DFT results

La$_2$RhAu in Amm2 / r2SCAN / elastic modulus c$_{11}$ 88.9 GPa / elastic modulus c$_{12}$ 59.6 GPa / elastic modulus c$_{13}$ 69.0 GPa / elastic modulus c$_{22}$ 92.0 GPa / elastic modulus c$_{23}$ 52.1 GPa / elastic modulus c$_{33}$ 109 GPa
La$_2$RhGa$_2$ in C2/m / r2SCAN / elastic modulus c$_{46}$ -2.3 GPa
Ca$_4$PtCu$_3$ in Pmm2 / r2SCAN / elastic modulus c$_{44}$ 27.5 GPa / elastic modulus c$_{55}$ 27.0 GPa / elastic modulus c$_{66}$ 26.3 GPa
Ca$_4$MgNi$_3$Si$_8$O$_{24}$ in C2 / r2SCAN+U / elastic modulus c$_{44}$ 76.8 GPa / elastic modulus c$_{55}$ 56.0 GPa / elastic modulus c$_{66}$ 75.1 GPa / elastic modulus c$_{15}$ 20.9 GPa / elastic modulus c$_{25}$ 12.9 GPa / elastic modulus c$_{35}$ 23.6 GPa